Computed values

Formula  Space group  Method  Average volume per atom [Å^3/atom]
LaCuOTe  P4/nmm  vdW-DF2  23
ordered SbN2Se0.5S1.5  Cm  rVV10  24